Calculated properties

Compound  Space group  Case  Functional  Remark  Result
VMoN (vanadium molybdenum nitride)  P4/nmm, No. 129  -  PBEsol+DMFT  -  largest lasting magnetic moment of any d shell in the paramagnetic regime 0.184 μ_B; maximum short-time (τ = 0) d-shell moment 1.758 μ_B; quasi-particle mass in units of the bare band mass 1.259
MgIn2SnO6  R3  -0.5% uniaxial strain along [1-100]  r2SCAN meta-GGA  -  average Poisson strain 0.163 %
TiWSi2  Pmn21  -  GGA-PBEsol  -  incompressibility 190 GPa
In2Al3GaP6  P1  -  GGA-PBEsol  -  mean high-frequency relative permittivity 9.529; static refractive index n(0) averaged over directions 3.087
Ga4AsP3  I-42m  -  HSE06 hybrid DFT  without LO-TO splitting  highest-frequency Γ mode without LO–TO splitting 382 cm-1
Sc<sub>2</sub>ZrIn intermetallic  P4/mmm, No. 123  ε<sub>biax</sub> = -2% in the (001) plane  mBEEF  -  DOS within ~0.2 eV of E<sub>F</sub> 0.886 states/eV per atom; Fermi velocity averaged over the Fermi surface 2.908 10⁵ m/s; average of the two in-plane principal stresses (tension taken as positive) -1.805 GPa
zirconium tungstate  P-3m1, No. 164  -  r2SCAN+D3(BJ)  doubtful  orientationally averaged effective hole mass (harmonic average) 3.386 mₑ
RbAu<sub>2</sub>SbSe<sub>4</sub>  I222, No. 23  pressurized to 1.5 GPa  HSE06 hybrid DFT  -  lattice parameter a 6.622 angstrom; b lattice parameter 8.323 angstrom; c lattice constant 8.833 angstrom; ρ<sub>calc</sub> 6.256 g/cm^3; mean nearest-neighbour (NN) spacing 2.582 angstrom; average of the 4 shortest interatomic distances from the Sb site 2.503 angstrom
In<sub>7</sub>N<sub>2</sub>P<sub>4</sub>As  R3m, No. 160  -  GGA-PBEsol  -  elastic stiffness coefficient c<sub>44</sub> 26.46 GPa; ν<sub>VRH</sub> 0.323; empirically estimated Vickers hardness 4.401 GPa; longitudinal wave velocity of the polycrystalline aggregate 4.559 km s⁻¹; transverse sound velocity v<sub>t</sub> of the polycrystalline aggregate 2.329 km s⁻¹; Debye temperature derived from elastic moduli 274.2 K
CaBiBO<sub>4</sub>  C2/m, No. 12  -  r2SCAN meta-GGA  -  m<sub>e</sub>* 0.70 mₑ
Ga<sub>3</sub>AlN<sub>2</sub>Sb<sub>2</sub>  Cmm2, No. 35  -  r2SCAN meta-GGA  -  frequency of the lowest Γ-point optical mode (negative values denote imaginary frequencies) -198.3 cm-1
Ca<sub>2</sub>AlTaO<sub>6</sub> (calcium aluminum tantalum oxide)  R-3, No. 148  -  AM05  -  calculated band gap E<sub>g</sub> 4.17 eV
YZrCu<sub>2</sub>Ga<sub>2</sub> intermetallic  P-6m2, No. 187  -  HSE06 hybrid DFT  -  DOS within ~0.2 eV of E<sub>F</sub> 0.643 states/eV per atom
WNb<sub>5</sub> intermetallic  Cmmm, No. 65  -  HSE06 hybrid DFT  -  frequency of the lowest Γ-point optical mode (negative values denote imaginary frequencies) 144.3 cm-1
Hf<sub>2</sub>ZnN (hafnium zinc nitride)  P6<sub>3</sub>/mmc, No. 194  pressurized to 4.5 GPa  SCAN+rVV10  -  DOS within ~0.2 eV of E<sub>F</sub> 0.375 states/eV per atom
strontium orthosilicate  P2<sub>1</sub>/m, No. 11  -  AM05  -  m<sub>e</sub>* 0.44 mₑ
ScSeO<sub>3</sub>Cl  P2<sub>1</sub>/m, No. 11  -  HSE06 hybrid DFT  -  calculated band gap E<sub>g</sub> 5.63 eV
Al₂GaInSb₃As  Cm  -  GGA-PBEsol  -  longitudinal wave velocity of the polycrystalline aggregate 4.281 km s⁻¹; transverse sound velocity v<sub>t</sub> of the polycrystalline aggregate 2.382 km s⁻¹; Debye temperature derived from elastic moduli 258.0 K
Cs<sub>2</sub>AgAuTe<sub>2</sub> (cesium silver gold telluride)  P-6m2, No. 187  -0.5% [0001] uniaxial strain  DFT-LDA  -  mean atomic volume 34.1 Å³ per atom
NaCuC<sub>2</sub> (sodium copper carbide)  P4/mmm, No. 123  ε<sub>biax</sub> = -1% in the (110) plane  GGA-PBEsol  doubtful  static dielectric constant κ 7.1
V<sub>4</sub>Ni intermetallic  C2/m, No. 12  ε<sub>biax</sub> = +3% in the (001) plane  HSE06 hybrid DFT  -  mean atomic volume 12.9 Å³ per atom
Cu<sub>2</sub>CdSiSSe<sub>3</sub>  Cm, No. 8  uniaxial strain ∥ [100]: +1.6%, transverse dimensions constant  GGA-PBEsol  without LO-TO splitting  highest-frequency Γ mode without LO–TO splitting 443 cm-1
Sr<sub>2</sub>Pt<sub>2</sub>GaGe (strontium platinum gallium germanide)  P4mm, No. 99  -  optB86b-vdW  -  DOS within ~0.2 eV of E<sub>F</sub> 0.697 states/eV per atom
Y<sub>4</sub>InGaN<sub>6</sub> (yttrium indium gallium nitride)  P2/m, No. 10  -  r2SCAN meta-GGA  -  mean atomic volume 13.4 Å³ per atom
Li<sub>2</sub>LuBiTe<sub>4</sub> (lithium lutetium bismuth telluride)  P2/m, No. 10  -  PET-MAD-S 1.6 (machine-learned potential)  -  Voigt–Reuss–Hill shear modulus 19.23 GPa; VRH-averaged elastic modulus E 48.07 GPa; ν<sub>VRH</sub> 0.250; longitudinal wave velocity of the polycrystalline aggregate 2.963 km s⁻¹; transverse sound velocity v<sub>t</sub> of the polycrystalline aggregate 1.712 km s⁻¹; Debye temperature derived from elastic moduli 184.7 K
Bi<sub>4</sub>As<sub>2</sub>Se<sub>3</sub>S  Cm, No. 8  -  r2SCAN meta-GGA  -  mean atomic volume 28.3 Å³ per atom
AlBNP  Pmm2  -  DFT-LDA  -  mean atomic volume 10.8 Å³ per atom
GaAlNP  P3m1, No. 156  -2.25% [11-20] uniaxial strain  DFT-LDA  -  frequency of the lowest Γ-point optical mode (negative values denote imaginary frequencies) 66.87 cm-1
Na2ZrO3  C2/c  on the lattice of Na2TiO3  r2SCAN meta-GGA  -  static dielectric constant κ 6.2
SrSb2SnO6  R3  +4.5% uniaxial strain along [0001]  GGA-PBEsol  -  E<sub>strain</sub> 2.236 meV atom⁻¹; axial stress under uniaxial loading (tensile positive) 0.997 GPa
digallium pentatelluride  I4/m, No. 87  +0.75% [100] uniaxial strain  MACE-MPA-0 (machine-learned potential)  -  mean atomic volume 33.0 Å³ per atom
Ga3Al2Bi5  I-4m2  -  r2SCAN meta-GGA  -  mean atomic volume 32.2 Å³ per atom